HISS+SOC predicts that the (0 1 0) surface of CsOsNO3 (Pnma) (film thickness 10.9 Å) has a calculated electronic band gap of 4.8 eV.

HSE06 hybrid DFT gives Ag2InBS4 (I-4) a calculated electronic band gap of 2.2 eV.

r2SCAN meta-GGA gives the (0 1 0) surface of MgCoAs (Pnma) (film thickness 7.9 Å) a calculated electronic band gap of 0.0 eV.

HSE06 hybrid DFT predicts that the (100) surface of ZrSbSe (Immm) (5.6 Å film) has a calculated electronic band gap of 0.0 eV.